HSE run on W2S2SeTe in P3m1, Po_Te (site 1 of 2), substituted fraction x = 1/8 finished: calculated gap between filled and empty levels = 0.000 eV
GGA-PBEsol run on In6GaSb7 in P1, Sb_In^{0} (site 6 of 6), 28-atom host supercell finished: calculated gap between filled and empty levels = 0.000 eV
HSE run on wolframite-type InVO4, Te_V, substituted fraction x = 1/4 finished: calculated gap between filled and empty levels = 2.104 eV, net spin moment of the cell = 1 μB, largest spin moment on one atom = 0.820 μB
DFT-LDA run on In5GaP4As2 in P-4m2, neutral In vacancy (next to 4 As), 24-atom cell finished: calculated gap between filled and empty levels = 0.000 eV
DFT-LDA run on InSb5Te9 in P3m1, neutral In-on-Sb antisite (site 3 of 5), 45-atom cell finished: calculated gap between filled and empty levels = 0.112 eV
DFT-LDA run on In4Ga3AlP8 in Cm, neutral P vacancy (next to 1 Al and 3 In), 32-atom cell (remark: doubtful: the moment doesn't fit the electron count, so bands are partly filled on this k-mesh) finished: calculated gap between filled and empty levels = 0.000 eV
rVV10 run on ordered MoS1.75Te0.25 in P3m1, V_S^{0} (site 1 of 7), 36-atom host supercell finished: calculated gap between filled and empty levels = 0.000 eV
MS0 run on In3AsSb2 in P3m1, V_Sb^{0} (site 1 of 4), 36-atom host supercell finished: calculated gap between filled and empty levels = 0.000 eV
rev-vdW-DF2 run on In5AlP2As4 in P3m1, Te substituting for P (next to 3 Al and 1 In), 1 in 8 finished: calculated gap between filled and empty levels = 0.000 eV
PBE0 run on TlMnAsI6 in P312, neutral As interstitial, 27-atom cell finished: calculated gap between filled and empty levels = 1.816 eV, net spin moment of the cell = 14 μB, largest spin moment on one atom = 4.533 μB
HSE run on Sn3SeTe2 in P-3m1, As_Se, substituted fraction x = 1/4 finished: calculated gap between filled and empty levels = 0.000 eV
r²SCAN run on SnGeSi12 in R3m, V_Si^{0} (site 8 of 12), 56-atom host supercell finished: calculated gap between filled and empty levels = 0.000 eV
HSE run on Cs2IrOCl5 in Cmcm, F substituting for O, 1 in 4 finished: calculated gap between filled and empty levels = 1.697 eV, net spin moment of the cell = 7 μB, largest spin moment on one atom = 0.883 μB
r²SCAN run on CaAs2 in P21/m, Ge_As (site 2 of 2), substituted fraction x = 1/16 finished: calculated gap between filled and empty levels = 0.000 eV
HLE17 run on Mg16O4AsS11 in Cm finished: calculated gap between filled and empty levels = 1.243 eV
HSE run on YbMnSb2 in P4/nmm, Pb_Sb (8-fold site), substituted fraction x = 1/16 (remark: 4f levels left out) finished: calculated gap between filled and empty levels = 0.000 eV
MVS run on ilmenite CdSnO3 in R-3, Ag substituting for Sn, 25% Ag finished: calculated gap between filled and empty levels = 0.310 eV
rSCAN run on Sn5Si7 in Pmm2 finished: calculated gap between filled and empty levels = 0.000 eV
HSE run on ZnMn3O7 in R-3, neutral O vacancy (next to 3 Mn), 44-atom cell (remark: not the ground state) finished: calculated gap between filled and empty levels = 1.827 eV, net spin moment of the cell = 38 μB, largest spin moment on one atom = 3.342 μB
DFT-LDA run on Cd7Se6Te in R3m, neutral Cd vacancy (site 7 of 7), 42-atom cell finished: calculated gap between filled and empty levels = 0.000 eV
BEEF-vdW run on MgHg3Se2Te2 in Pmm2, Cu substituting for Hg (next to 2 Se and 2 Te), 1 in 12 finished: calculated gap between filled and empty levels = 0.000 eV
r²SCAN run on VTe4 in Cccm, v_V^{0}, 30-atom host supercell finished: calculated gap between filled and empty levels = 0.000 eV
rVV10 run on HfSn3S7Se in Cm, V_Sn^{0} (next to 4 S and 2 Se), 24-atom host supercell finished: calculated gap between filled and empty levels = 0.000 eV
HSE06+D3(BJ) run on CuP2O4H4 in P21/c finished: calculated gap between filled and empty levels = 4.223 eV, largest spin moment on one atom = 0.796 μB